## H/Si(001)-(2×1) (fully covered apart from the reacting sites), band of the Si-H stretch of SiH bonded to Ge and two Si (one mode per cell) at the reacting site after the step GeH4(g) → GeH3* + H* (at the two atoms of one dimer (bare Si and bare Ge)), 2.4 nm² cell
rev-vdW-DF2 results
remark: the product may have lower forms
wave number (harmonic): 2078 1/cm

## Si0.5Ge0.5(100)-(2×1), with one H on each dimer atom, band of the Si-H stretch of SiH bonded to three Ge (one mode per cell) at the reacting site after the step Si-H* + Hf(NMe2)4 → Si-Hf(NMe2)3* + HNMe2, 1.2 nm² cell
rev-vdW-DF2 results
remark: one random arrangement of the alloy; the product may have lower forms
wave number (harmonic): 2047 1/cm

## alpha-Al2O3 (R-3c), H(i)–H(i) complex, charge 0, Ci symmetry, local vibrational mode: the highest of 5, mainly a stretch of H-H
HSE06 at r2SCAN's lattice results
wave number within the harmonic approximation: 4746 1/cm

## NH2/NH-terminated β-Si3N4(0001) (6.0 NH2 nm⁻², 6.0 NH nm⁻²), band of the bend of NH bonded to two Si (the higher in wavenumber of 2 such; 2 modes per cell) at the reacting site before the step N-H* + MoCl5 → N-MoCl4* + HCl, 1.5 nm² cell
r2SCAN+rVV10 results
remark: such values missed their lab check in r2SCAN+rVV10
ω_harm (intensity-weighted mean): 1216 1/cm
harmonic band position after H → D exchange: 1031 1/cm

## Ge(100)-2×1 saturated with one OH and one H per dimer (OH groups aligned on one side of the row), band of the rock of CH3 bonded to Si (the highest in wavenumber of 3 such; 3 modes per cell) at the reacting site after the step O-H* + SiMe3(NMe2) → O-SiMe3* + HNMe2, 1.3 nm² cell
GGA-PBEsol results
remark: the product may have lower forms
ω_harm (intensity-weighted mean): 827 1/cm

## m-HfO2, In(Hf)–C(O) complex, charge 0, at a 3-fold site of O, C1 symmetry, local vibrational mode: the only one, mainly a stretch of O-C
PBEsol at r2SCAN's lattice results
remark: its lab check passed, but had no case like this
wave number within the harmonic approximation: 940 1/cm

## bare Ru(0001), band of the antisymmetric Mo-F stretch of F bonded to Mo and Ru (one mode per cell) at the reacting site after the step MoF6 → MoF5* + F*, 1.0 nm² cell
GGA-PBEsol results
remark: such values missed their lab check in r2SCAN+rVV10; the product may have lower forms
wave number (harmonic): 456 1/cm

## 4H-SiC(0001) with 1 ML of OH atop the surface Si atoms, band of the rock of CH3 bonded to Si (mixed with the antisymmetric Si-C stretch of CH3 bonded to Si; the 3rd highest in wavenumber of 3 such; 2 modes per cell) at the reacting site after the step O-H* + SiMe3(NMe2) → O-SiMe3* + HNMe2, 1.0 nm² cell
r2SCAN+rVV10 results
remark: an idealized termination; the product may have lower forms
ω_harm (intensity-weighted mean): 664 1/cm
harmonic band position after H → D exchange: 517 1/cm

## OH-terminated α-cristobalite SiO2(101) with 4.9 single Si-OH groups per nm², band of the O-H stretch of weakly hydrogen-bonded OH bonded to Si (one mode per cell) at the reacting site before the step O-H* + Si(nPr)Cl3 → O-SiCl3* + C3H8, 1.6 nm² cell
GGA-PBEsol results
remark: such values missed their lab check in r2SCAN+rVV10
wave number (harmonic): 3493 1/cm

## hydroxylated β-Ga2O3(010), with 5.8 terminal OH and 5.8 bridging OH per nm², band of the O-H stretch of hydrogen-bonded OH bonded to two Ga (the 3rd highest in wavenumber of 4 such; 2 modes per cell), 1.4 nm² cell
rev-vdW-DF2 results
remark: such values missed their lab check in r2SCAN+rVV10
ω_harm (intensity-weighted mean): 3053 1/cm

## monoclinic ZrHfO4 (Pc), H(i)–v(Zr) complex, polar orthorhombic phase, Hf and Zr in alternate (001) planes, charge -1, C1 symmetry, local vibrational mode: the 2nd highest of 3, a bend or wag of H across its bond to O
r²SCAN results
wave number within the harmonic approximation: 1024 1/cm
harmonic LVM frequency with one ¹⁶O located 0.98 Å from the defect H replaced by ¹⁸O: 1020 1/cm

## clean Cu(111), band of the skeletal bend at CH bonded to two C (mixed with the skeletal bend at CH bonded to two C and Cu; skeletal bend at C bonded to two C and N; the highest in wavenumber of 5 such; one mode per cell) at the reacting site after the step aniline → NHPh* + H* (aniline dissociates at a bond to H), 0.9 nm² cell
r2SCAN+rVV10 results
remark: such values missed their lab check in r2SCAN+rVV10; the product may have lower forms
wave number (harmonic): 1005 1/cm
harmonic band position after H → D exchange: 961 1/cm

## gaseous LaCl2Br⁻, doublet, anion of: bromodichlorolanthanum
ωB97X-D3(BJ) results
ω_harm (mode 1 of 6, numbered by increasing wavenumber): 30 1/cm
ω_harm (mode 2 of 6, numbered by increasing wavenumber): 54 1/cm
ω_harm (mode 3 of 6, numbered by increasing wavenumber): 66 1/cm
ω_harm (mode 4 of 6, numbered by increasing wavenumber): 201 1/cm
ω_harm (mode 5 of 6, numbered by increasing wavenumber): 282 1/cm
ω_harm (mode 6 of 6, numbered by increasing wavenumber): 291 1/cm

## gaseous TiO(OH)⁻, triplet, anion of: hydroxooxotitanium
ωB97X-D3(BJ) results
remark: a ground state's spin is unsure
ω_harm (mode 1 of 6, numbered by increasing wavenumber): 169 1/cm
ω_harm (mode 2 of 6, numbered by increasing wavenumber): 287 1/cm
ω_harm (mode 3 of 6, numbered by increasing wavenumber): 425 1/cm
ω_harm (mode 4 of 6, numbered by increasing wavenumber): 585 1/cm
ω_harm (mode 5 of 6, numbered by increasing wavenumber): 950 1/cm
ω_harm (mode 6 of 6, numbered by increasing wavenumber): 3955 1/cm

## BN (F-43m), vacancy of B next to interstitial H, charge 0, C3v symmetry, local vibrational mode: the only one, mainly a stretch of N-H
r²SCAN results
wave number within the harmonic approximation: 3297 1/cm
wavenumber ν̃ in the harmonic approximation for ²H on the defect's H site: 2408 1/cm
mode wavenumber in the harmonic approximation (one N 1.02 Å from the defect's H labelled as ¹⁵N rather than ¹⁴N): 3290 1/cm

## ZnO, H(i)–S(O) complex, charge +1, Cs symmetry, local vibrational mode: the 2nd highest of 4 found about its light atoms, a bend or wag of H across its bond to O
PBEsol at r2SCAN's lattice results
remark: further local modes may be missing
wave number within the harmonic approximation: 863 1/cm

## GaN(0001), with OH on three in four of the top Ga atoms and H2O on the rest, band of the torsion of OH2 bonded to Ga (the 2nd highest in wavenumber of 3 such; one mode per cell), 1.0 nm² cell
r2SCAN+rVV10 results
remark: the slab has an unscreened polarization field
wave number (harmonic): 799 1/cm
harmonic band position after H → D exchange: 597 1/cm

## GaAs, B(Ga), charge 0, Td symmetry, local vibrational mode: the only one, 3-fold degenerate
HSE06 at r2SCAN's lattice results
harmonic vibrational frequency (64-site supercell, single k-point): 524 1/cm

## gaseous RuOF⁺, singlet, cation of: fluorooxoruthenium
ωB97X-D3(BJ) results
ω_harm (mode 1 of 3, numbered by increasing wavenumber): 177 1/cm
ω_harm (mode 2 of 3, numbered by increasing wavenumber): 785 1/cm
ω_harm (mode 3 of 3, numbered by increasing wavenumber): 1232 1/cm

## 2H-WSe2, H(i)–P(Se) complex, 2H polytype, at the measured lattice, charge 0, C3v symmetry, local vibrational mode: the 3rd highest of 4
RPBE results
wave number within the harmonic approximation: 402 1/cm

## clean Si0.25Ge0.75(001)-2×1, band of the umbrella of GeH3 bonded to Si (one mode per cell) at the reacting site after the step GeH4(g) → GeH3* + H* (at the two atoms of one dimer (bare Si and bare Si)), 2.5 nm² cell
rev-vdW-DF2 results
remark: the product may have lower forms
wave number (harmonic): 747 1/cm

## sinoite (Si2N2O), C(N)–C(N) complex, charge +2, C1 symmetry, local vibrational mode: the highest of 2, shared by the defect's C and C
HSE06 at r2SCAN's lattice results
remark: its lab check passed, but had no case like this; the structure may be metastable in r2SCAN; may lie within the host's longitudinal optical band
wave number within the harmonic approximation: 1330 1/cm